4H-SiC(000-1), with one H on each top C atom, after replacing 12.2 H per nm² by F, reaction H(surface) + HF(g) → F(surface) + H2(g), 0.98 nm² cell by HSE06//r²SCAN+rVV10 (remark: r2SCAN+rVV10 missed its lab check on metals; a rebuilt layer, which a real surface needn't reach; on the hexagonally stacked one of this polytype's two terraces) -> mean reaction energy (from zero up to this coverage) 0.16 eV, mean reaction energy (from 9.2 per nm² up to this coverage) -0.99 eV